Compound & Space group & Theory & Result \\
\hline
PdTe2 & P-3m1 & r2SCAN+rVV10 & exfoliation energy (E_exf) 39.0 meV Å⁻²; exfoliation energy excluding the vdW contribution 18.5 meV Å⁻² \\
IrSCl & Pmmn & r2SCAN+rVV10 & exfoliation energy (E_exf) 18.2 meV Å⁻² \\